Calculated properties

| crystal | space group | system | functional | remark | result |
|---|---|---|---|---|---|
| Nb5B6 | Cmmm | with the a axis shorter than b | PBEsol | not checked against measurements | G/A (ballistic) across (001) 0.579 ×10¹⁵ S/m²; G/A (ballistic) across (100) 0.640 ×10¹⁵ S/m²; G/A (ballistic) across (010) 0.597 ×10¹⁵ S/m²; G/A (ballistic) across (110) 0.640 ×10¹⁵ S/m²; G/A (ballistic) across (101) 0.592 ×10¹⁵ S/m²; G/A (ballistic) across (011) 0.579 ×10¹⁵ S/m² |
| BePd₃ | Cmcm, #63 | - | RPBE | not checked against measurements | G/A (ballistic) across (001) 0.521 ×10¹⁵ S/m²; G/A (ballistic) across (100) 0.711 ×10¹⁵ S/m²; G/A (ballistic) across (010) 0.558 ×10¹⁵ S/m²; G/A (ballistic) across (110) 0.688 ×10¹⁵ S/m²; G/A (ballistic) across (101) 0.676 ×10¹⁵ S/m²; G/A (ballistic) across (011) 0.513 ×10¹⁵ S/m² |
| B₄Co₂Mo | Immm, #71 | - | r²SCAN | not checked against measurements | G/A (ballistic) across (001) 0.393 ×10¹⁵ S/m²; G/A (ballistic) across (100) 0.512 ×10¹⁵ S/m²; G/A (ballistic) across (010) 0.598 ×10¹⁵ S/m²; G/A (ballistic) across (110) 0.576 ×10¹⁵ S/m²; G/A (ballistic) across (101) 0.509 ×10¹⁵ S/m²; G/A (ballistic) across (011) 0.588 ×10¹⁵ S/m² |
| tetragonal molybdenum monoboride | - | - | RPBE | not checked against measurements | G/A (ballistic) across (001) 0.581 ×10¹⁵ S/m²; G/A (ballistic) across (100) 0.770 ×10¹⁵ S/m²; G/A (ballistic) across (110) 0.749 ×10¹⁵ S/m²; G/A (ballistic) across (101) 0.767 ×10¹⁵ S/m²; G/A (ballistic) across (111) 0.747 ×10¹⁵ S/m²; ballistic conductance per area, mean over all planes 0.712 ×10¹⁵ S/m² |